MgPt2Ni [P4/mmm], point defect V_{Mg}[0], 32-atom cell; hybrid DFT (HSE06) (remark: doubtful); total magnetization of the cell 13.03 Bohr magnetons
SrB2S4 [R-3], point defect As_{S} (2-fold site), 1 in 24; PBEsol+D3(BJ); total magnetization of the cell 1 Bohr magnetons; maximum spin magnetic moment on a single atom 0.225 Bohr magnetons
Ti3InN [Pm-3m], Bi substituting for In, 1 in 8; optB86b-vdW (remark: doubtful: the moment doesn't fit the electron count, so bands are partly filled on this k-mesh); total magnetization of the cell 2.476 Bohr magnetons; maximum spin magnetic moment on a single atom 0.219 Bohr magnetons
FeCo3Si4 [R3], point defect Ge_{Si} (next to 6 Co, 1 Fe and 6 Si), 1 in 16; DFT (PBEsol) (remark: doubtful); total magnetization of the cell 3.614 Bohr magnetons
B1 zinc oxide, point defect Ag_{Zn}, 1 in 16; r2SCAN+rVV10; total magnetization of the cell 0.938 Bohr magnetons; maximum spin magnetic moment on a single atom 0.314 Bohr magnetons
SC16 gallium arsenide [Pa-3], point defect Mo_{Ga}, 1 in 16; DFT (PBEsol); total magnetization of the cell 1.074 Bohr magnetons; maximum spin magnetic moment on a single atom 0.777 Bohr magnetons
InGaAl2S6 [R3], point defect Sn_{Al} (site 1 of 2), 1 in 6; DFT (PBEsol) (remark: doubtful); total magnetization of the cell 0.248 Bohr magnetons; maximum spin magnetic moment on a single atom 0.046 Bohr magnetons
L12 Pd3Sn [Pm-3m], Re substituting for Pd, 1 in 24; DFT (PBEsol) (remark: doubtful: the moment doesn't fit the electron count, so bands are partly filled on this k-mesh); total magnetization of the cell 2.446 Bohr magnetons; maximum spin magnetic moment on a single atom 1.264 Bohr magnetons
TlGaF6 [R-3], point defect Hg_{Tl}, 1 in 4; r2SCAN+D3(BJ)-ATM; total magnetization of the cell 1 Bohr magnetons; maximum spin magnetic moment on a single atom 0.307 Bohr magnetons
BaH4O2I2 [C2/c], Te substituting for I, 1 in 8; AM05; total magnetization of the cell 0.999 Bohr magnetons; maximum spin magnetic moment on a single atom 0.385 Bohr magnetons
Mn6ZnGeN2 [P4/mmm], point defect V_{N}[0], 40-atom cell; HSEsol; total magnetization of the cell 90.47 Bohr magnetons; maximum spin magnetic moment on a single atom 3.799 Bohr magnetons
YSc4In2N7 [C2/m], point defect Pb_{Sc} (site 2 of 2), 1 in 8; HLE17; total magnetization of the cell 1.001 Bohr magnetons; maximum spin magnetic moment on a single atom 0.205 Bohr magnetons
In3GaAl4P8 [P3m1], point defect Si_{Ga}, 1 in 4; r2SCAN+D3(BJ) (remark: doubtful: the moment doesn't fit the electron count, so bands are partly filled on this k-mesh); total magnetization of the cell 0.778 Bohr magnetons; maximum spin magnetic moment on a single atom 0.087 Bohr magnetons
Cu2ZnSnS4 [I-42m], Ta substituting for Sn, 1 in 4; B3LYP (remark: doubtful); total magnetization of the cell 0.000 Bohr magnetons; maximum spin magnetic moment on a single atom 0.000 Bohr magnetons
Cu6SnWSe8 [F-43m], Mn substituting for Cu, 1 in 24; hybrid DFT (HSE06); total magnetization of the cell 4 Bohr magnetons; maximum spin magnetic moment on a single atom 4.198 Bohr magnetons
Ba3Mg2Cu2Sb4 [P-3m1], point defect V_{Cu}[0], 44-atom cell; DFT (LDA) (remark: doubtful: the moment doesn't fit the electron count, so bands are partly filled on this k-mesh); total magnetization of the cell 0.511 Bohr magnetons; maximum spin magnetic moment on a single atom 0.083 Bohr magnetons